hybrid DFT (HSE06) gives monoclinic Ag4TeSe2S3 (space group C2/m) (remark: doubtful: it includes the strain energy of another functional's geometry) an energy of mixing from Ag4TeSe5 and Ag4TeS5 in the I4/m structure of 7.142 meV/atom.

DFT (r2SCAN) predicts that Ru substituting for Zn in Cu2ZnSnS4 (space group I-42m) (1 in 5) has a substitution energy of 2.79 eV.

mBEEF gives a sheet of VSnSe4 a density of states within about 0.4 eV of the Fermi level of 0.341 states/eV per atom, a spin polarisation near the Fermi level of 61.63 % and a largest spin moment on one atom of 1.584 μB.

DFT (PBEsol) gives GaAl5As4Sb2 (space group P2) a shear modulus (Hill average) of 35.66 GPa, a Young's modulus (Hill average) of 90.32 GPa, a Poisson's ratio (Hill average) of 0.267 and a Vickers hardness (empirical estimate) of 5.384 GPa.

BLYP gives a monoclinic Mg2IrZn2(001) slab (space group C2/c) (13.2 Å thick) (remark: doubtful: it includes the strain energy of another functional's geometry) a surface energy of 0.98 J/m2.

rVV10 gives a neutral boron-site vacancy (V_B) (site 2 of 3) in monoclinic Al2B5N7 (space group Cm) (42-atom cell, chemical potentials of the pure elements) a defect formation energy of 7.75 eV.

DFT (r2SCAN) predicts that a cubic Cs2TcBr6(111) slab (space group Fm-3m) (12.1 Å thick) has a density of states within about 0.2 eV of the Fermi level of 1.592 states/eV per atom.

r²SCAN+rVV10 gives V3Ni (space group Pm-3n) a calculated band gap of 0.00 eV. Measurements on it find a band gap of 0 eV (A15, a metal, no gap).